First-principles data

1. trigonal InBN₂ [P3m1, No. 156]: DFT-r2SCAN directionally averaged hole effective mass (harmonic mean) 0.421 m0
2. trigonal PbSi₅C₆ [P31m, No. 157]: GFN1-xTB (tight binding) electron effective mass m* 0.74 m0
3. wurtzite aluminum antimonide: r2SCAN+rVV10 wavenumber of the lowest-lying optical phonon at the Brillouin zone centre (negative if imaginary) 48.49 cm-1
4. NiSn [Pnma]: r2SCAN+rVV10 (remark: doubtful: it includes the strain energy of another functional's geometry) ΔE_f -0.18 eV atom⁻¹; vs measured: NiSn (phase not stated): formation enthalpy = -62.7 kJ/mol (298 K)
5. rhombohedral ordered Sn₀.₃Ge₀.₇ [R3m, No. 160]: DFT-PBE ΔE_f 0.07 eV atom⁻¹
6. cubic LaPbAlTiO₆ [F4̄3m, No. 216], +3% strain along [001], no Poisson relaxation: DFT-PBEsol strain energy 8.781 meV/atom, tension-positive uniaxial stress 8.248 GPa
7. B2 FeCo [Pm3̄m, No. 221]: DFT (LDA) (remark: doubtful: it includes the strain energy of another functional's geometry) ΔE_f 0.02 eV atom⁻¹
8. tetragonal TaAl [P4/mmm, No. 123]: TPSS (remark: doubtful: it includes the strain energy of another functional's geometry) total energy with respect to the CuPt structure type -156.2 meV/atom